- norsethite BaMgC₂O₆ [R3̄m, no. 166], (101̄0) plane strained biaxially by +1.5%: HSE06@PBE theoretical band gap 6.15 eV
- hexagonal Ni₂In [P6₃/mmc, no. 194], at 10 GPa: GGA-PBE (remark: doubtful: the average over energy may be far from the value at the Fermi level itself, and can even change the other way) density of states within about 0.2 eV of the Fermi level 0.615 states/eV per atom
- LiCdO2 [R-3m]: SevenNet-l3i5 (machine-learned potential) volume 11.4 Å³ per atom
- Ge₂SiN₄ [I4̄2d, no. 122], (100) plane strained biaxially by -1.5%: LDA theoretical smallest direct gap 2.861 eV
- ordered Zr₀.₅Ti₀.₅Si [P2₁/m, no. 11], (100) plane strained biaxially by -4.5%: r²SCAN density of states within about 0.2 eV of the Fermi level 0.279 states/eV per atom
- CdI2-type PtSe₂: PBE+D3(BJ) lowest optical phonon at the zone centre (negative if imaginary) 160.3 cm⁻¹
- Hf₂Zr₃S₇Se₃ [P3m1, no. 156], (0001) plane strained biaxially by +3%: rev-vdW-DF2 volume 24.1 Å³ per atom
- Au₃Ga₃Se₅Te [Cm, no. 8]: PBE+D3(BJ) volume 24.6 Å³ per atom
- Hf2InS3 [P-3m1]: r²SCAN density of states within about 0.2 eV of the Fermi level 0.423 states/eV per atom
- B2 ScRu [Pm3̄m, no. 221]: GGA-PBE elastic constant C44 44.26 GPa, Drude plasma energy (mean over directions) 7.306 eV, resistivity times mean free path, ρλ (mean over directions) 6.385 10⁻¹⁶ Ω m², Poisson's ratio (Hill average) 0.330, longitudinal speed of sound in a polycrystal 5.429 km/s, transverse speed of sound in a polycrystal 2.736 km/s
- WAlN2 [P3m1]: LDA (VWN) density of states within about 0.2 eV of the Fermi level 0.680 states/eV per atom, mean Fermi velocity 2.417 10⁵ m/s
- CsRbCd₂F₆ (cesium rubidium cadmium fluoride) [Fm3̄m, no. 225], uniaxial [111] strain of +2%: mBJ theoretical smallest direct gap 6.277 eV